Calculated properties

rev-vdW-DF2 predicts that the reaction Rh(acac)(CO)2* → Rh(CO)2* + acac* on Rh(211) (acac: acetylacetonate) has a Rh-O distance in the transition state (breaking bond) of 2.88 Å, a magnitude of the transition state's imaginary frequency (rigid slab) of 64 cm-1, a net Bader charge on the adsorbate in the transition state of -0.83 e and a zero-point correction to the forward barrier of -0.02 eV.